- surface step Ru(hfac)* + H* → Ru* + Hhfac* on Ru(0001), Hhfac: hexafluoroacetylacetone (enol), hfac: hexafluoroacetylacetonate: r2SCAN+rVV10//rev-vdW-DF2 (remark: the same calculation in rev-vdW-DF2 missed its lab check; the barrier may be far too high, as the path may not begin at the reactant's lowest pose; an earlier saddle may be higher) activation barrier from the separately adsorbed reactants 1.63 eV
- reaction Ir(MeCp)(chd)* + O* → Ir(cyclo[C(CH2)CHCHCHCH])(chd)* + OH* on Ir(100), chd: 1,3-cyclohexadiene: r2SCAN+rVV10//rev-vdW-DF2 (remark: the same calculation in rev-vdW-DF2 missed its lab check; an adsorbate's ring lies on the surface, and has nearly left its metal) activation barrier from the separately adsorbed reactants 0.95 eV